[MGGAC] ZrTiGeS6 in P3m1: calculated electronic band gap = 0.8 eV
[M06-HF] Ag2HgSiSeTe3 in Cm: calculated electronic band gap = 5.4 eV
[M06-SX] BaSi2 in P6/mmm: calculated electronic band gap = 0.0 eV; vs measured: BaSi2 (orthorhombic): band gap = 1.3 eV (polycrystal, resistivity vs temperature)
[DD-RSH-CAM] Ba3MoO6 in C2/m: calculated electronic band gap = 4.4 eV
[DFT-HSE06] YSn2N3 in P-3m1: calculated electronic band gap = 0.0 eV
[optB88-vdW] Ba2TeI2 in R-3m: calculated electronic band gap = 2.6 eV
[DD-RSH-CAM] antifluorite Rb2S: calculated electronic band gap = 4.2 eV
[DFT-HSE06] Cu2MgGeSe4 in I-42m: calculated electronic band gap = 1.3 eV
[DFT-PBEsol] Ni4InSb in C2/m: calculated electronic band gap = 0.0 eV
[rev-vdW-DF2] Rh2PdAuNi4Ge4 in I4mm: calculated electronic band gap = 0.0 eV
[DFT-r2SCAN] K2CaIBr3 in Cm, +3% uniaxial strain along [010], other dimensions held: calculated electronic band gap = 4.2 eV
[HSE03] ordered In0.2Al0.8Sb in I-4m2, ε_biax = -0.8% in the (001) plane: calculated electronic band gap = 1.5 eV